{"formula": "Ruddlesden-Popper Ca2HfO4", "case": "stress-free", "xc": "HSE06 on r2SCAN+rVV10 geometries", "remark": "not checked against measurements", "energy relative to 1 perovskite CaHfO3 + 1 rock-salt CaO [meV per formula unit]": 197.2}